First-principles data

Task: estimate the vdW-DF3-opt2 result for Sr5Si2Bi [I4/mcm].
Answer: density of states within about 0.4 eV of the Fermi level 0.359 states/eV per atom

Task: estimate the hybrid DFT (HSE06) result for a neutral F vacancy (site 1 of 2) in Fr2KCdF6 [I4/m] (30-atom cell) (remark: doubtful: a label or description may not fit the structure that was computed).
Answer: density of states within about 0.4 eV of the Fermi level 0.461 states/eV per atom

Task: estimate the optB88-vdW result for the O_S defect in TaS₂ [R3̄m] (O doping level: 5.56%) (remark: doubtful: a reported test of magnetic order or of stability may not show what is said of it).
Answer: density of states within about 0.4 eV of the Fermi level 0.388 states/eV per atom

Task: estimate the hybrid DFT (HSE06) result for Bi substituting for Sc in ScCoBN [P4/nmm] (1 in 8).
Answer: density of states within about 0.4 eV of the Fermi level 0.124 states/eV per atom

Task: estimate the DFT (r2SCAN) result for the neutral Ta_Fe defect in Ta₄FeCo [I422] (simulation box of 24 atoms).
Answer: density of states within about 0.4 eV of the Fermi level 0.911 states/eV per atom

Q: What does SCAN give for the As_Ge defect in Ni₂Ge [P6₃/mmc] (site fraction 1/12)?
A: The density of states within about 0.4 eV of the Fermi level is 0.561 states/eV per atom.

Q: What does hybrid DFT (HSE06) give for the neutral Ti_Mo defect (next to 4 Mo and 4 Ti) in TiNbMo₂ [F4̄3m] (simulation box of 32 atoms)?
A: The density of states within about 0.4 eV of the Fermi level is 0.972 states/eV per atom.

Q: What does r2SCAN+SOC give for the neutral V_B defect in LuIr₃B₂ [P6/mmm] (simulation box of 36 atoms)?
A: The density of states within about 0.4 eV of the Fermi level is 0.334 states/eV per atom.

Task: estimate the LAK result for the neutral V_Ag defect (next to 6 Ag and 6 Al) in Ag₅Al₇ [P2/m] (simulation box of 24 atoms).
Answer: density of states within about 0.4 eV of the Fermi level 0.338 states/eV per atom

Task: estimate the r2SCAN+rVV10 result for NbPtS₃Se [Pm].
Answer: density of states within about 0.4 eV of the Fermi level 0.393 states/eV per atom

Task: estimate the hybrid DFT (HSE06) result for the Zn_Ga defect (site 3 of 5) in Ga₅N₃P₂ [R3m] (site fraction 1/15).
Answer: density of states within about 0.4 eV of the Fermi level 0.062 states/eV per atom

Q: What does WC+SOC give for ZrGa₂ [Cmmm]?
A: The density of states within about 0.4 eV of the Fermi level is 0.364 states/eV per atom.

Q: What does r2SCAN+D3(BJ) give for black P [Cmce]?
A: The density of states within about 0.4 eV of the Fermi level is 0.042 states/eV per atom, the shear modulus (Hill average) is 23.06 GPa, the Young's modulus (Hill average) is 56.75 GPa and the Poisson's ratio (Hill average) is 0.230.
As measured, P (Cmce) has a Young's modulus of 46 GPa (black phosphorus, suspended few-layer flakes 4-30 nm thick, in high vacuum, AFM nanoindentation). As measured, P (white, I-43m) has a shear modulus of 1.77 GPa and a Poisson's ratio of 0.335.

Q: What does DFT (PBEsol) give for the B_C defect (next to 3 Hf, 1 Nb and 2 V) in VHf₂NbC₄ [P1̄] (site fraction 1/16)?
A: The density of states within about 0.4 eV of the Fermi level is 0.371 states/eV per atom.

Q: What does r2SCAN-L give for V₆Cr₅Al [C2/m]?
A: The density of states within about 0.4 eV of the Fermi level is 0.939 states/eV per atom.

Task: estimate the DFT (LDA) result for ZrSi2-type HfSi₂.
Answer: density of states within about 0.4 eV of the Fermi level 0.273 states/eV per atom